Computed values

Q: What does r²SCAN ΔSCF on r²SCAN+rVV10 geometries give for a Si atom (in C9H24NO3Si, which has no bond to the surface; bonded to 3 O and C) of reacted (3-aminopropyl)triethoxysilane (turned into C9H24NO3Si (with H from the slab, with no bond to the surface)) on (0001) surface of ruthenium with every fcc hollow occupied by one hydrogen atom (adsorption density 0.63 nm⁻²) (remark: its lab check passed, but had no case like this; other products may be lower; the hole is probably overscreened in this small cell)?
A: The core-level Si 2p3/2 binding energy (from the Fermi level, calibrated to one measured line) is 102.64 eV.

Task: estimate the HSE06 ΔSCF on r²SCAN+rVV10 geometries result for a surface Si atom (bonded to 3 Si, and to N of the adsorbate; 0.4 Å below the adsorbate-free surface's top heavy atom; one of 3 alike) beside reacted Sn(NMe2)4 (split into C6H18N3Sn (on Si) and C2H6N (on Si)) on bare Si(100), with buckled dimers (p(2×2)) (coverage 0.85 per nm²) (remark: its lab check passed, but had no case like this; other products may be lower).
Answer: core-level Si 2p3/2 binding energy (from the vacuum level of the adsorbate-free surface, calibrated to one measured line) 104.94 eV and core-level Si 2p3/2 binding-energy shift (relative to the substrate's own line) 0.65 eV

Task: estimate the HSE06 ΔSCF on r²SCAN+rVV10 geometries result for a surface Si atom (bonded to O and 2 C, and to O of the adsorbate; 1.3 Å below the adsorbate-free surface's top heavy atom) beside reacted N2O (turned into CH3N2O (with CH3 from the slab, on Si)) on SiO2(101) (α-cristobalite, OSiMe3: 2.4 nm⁻², OH: 2.4 nm⁻²) (adsorption density 0.61 nm⁻²) (remark: its lab check passed, but had no case like this; one of several forms of this termination; other products may be lower).
Answer: core-level Si 2p3/2 binding energy (from the vacuum level of the adsorbate-free surface, calibrated to one measured line) 106.49 eV and core-level Si 2p3/2 binding-energy shift (relative to the substrate's own line) -1.37 eV

Q: What does r²SCAN ΔSCF on r²SCAN+rVV10 geometries give for a surface Si atom (bonded to 3 Co and 2 Si, and to F of the adsorbate; 0.1 Å above the adsorbate-free surface's top heavy atom; one of 2 alike) beside reacted SF6 (split into F3S (on Co) and 3 × F (on Si)) on CoSi2(111) (bare, Si-Co-Si termination) (adsorption density 0.91 nm⁻²) (remark: its lab check passed, but had no case like this; other products may be lower)?
A: The core-level Si 2p3/2 binding energy (from the Fermi level, calibrated to one measured line) is 100.09 eV, the core-level Si 2p3/2 binding-energy shift (relative to the substrate's own line) is 0.70 eV, the initial-state part of the Si 2p3/2 shift (relative to the substrate's own line) is 0.51 eV and the final-state (screening) part of the Si 2p3/2 shift (relative to the substrate's own line) is 0.19 eV.

Q: What does r²SCAN ΔSCF on r²SCAN+rVV10 geometries give for a surface Si atom (bonded to 4 Ni and Si, and to F of the adsorbate; 0.1 Å above the adsorbate-free surface's top heavy atom; one of 2 alike) beside reacted MoF6 (split into F4Mo (on Ni and Si) and 2 × F (on Si)) on pristine NiSi(010) in the Pnma setting with b as the smallest lattice parameter (adsorption density 0.89 nm⁻²) (remark: its lab check passed, but had no case like this; the thin slab distorts; the surface is metastable, as it has a lower form; other products may be lower)?
A: The core-level Si 2p3/2 binding energy (from the Fermi level, calibrated to one measured line) is 100.11 eV, the core-level Si 2p3/2 binding-energy shift (relative to the substrate's own line) is 0.54 eV, the initial-state part of the Si 2p3/2 shift (relative to the substrate's own line) is 0.28 eV and the final-state (screening) part of the Si 2p3/2 shift (relative to the substrate's own line) is 0.26 eV.